With HSE06 on r²SCAN geometries, we obtain for S interstitial at the 90° Shockley partial dislocation in Si in Fd3̄m, #227 (Burgers vector 1/6⟨112⟩, line along ⟨110⟩, glide plane (111), core structure: glide set, with the double-period reconstruction, one defect per 15.4 Å of line) (remark: the same calculation in r2SCAN missed its lab check) an E_b to the dislocation (E_b > 0 attractive), E_F − E_VBM = 0.09 eV of 1.87 eV and an E_b to the dislocation (E_b > 0 attractive), E_F − E_VBM = 0.97 eV of 1.87 eV.